According to TASK, BaCdGeS4 [Ama2] has a calculated E_g^dir − E_g (TASK) of 0.00 eV. According to TASK, orthorhombic F₄SnZn [Pnna] has a calculated E_g^dir − E_g (TASK) of 0.00 eV.